{"formula": "MgHgSn2As2P2", "sg": "#5", "xc": "HSE06", "formation energy from the elements [eV per atom]": -0.2}
{"formula": "Ca6HfS8", "sg": "#225", "xc": "PBEsol", "elastic constant C44 [GPa]": 30.37, "Poisson's ratio (Hill)": 0.227, "longitudinal wave velocity of the polycrystalline aggregate [km s⁻¹]": 5.681, "polycrystalline transverse sound velocity [km s⁻¹]": 3.378, "Debye temperature from elastic constants [K]": 390.1}
{"formula": "Mo2SSeTe2", "sg": "R3m", "xc": "LDA", "atomic volume [A^3/atom]": 21}
{"formula": "Rb2SnBrCl3I2", "sg": "Fmm2", "xc": "HSE06", "density [g/cm³]": 3.628, "mean NN distance [Å]": 2.873, "lattice constant a [Å]": 10.92, "b-axis length [Å]": 10.96, "c-axis lattice parameter [Å]": 11.16, "average distance from Rb to its 12 nearest neighbors [Å]": 3.901}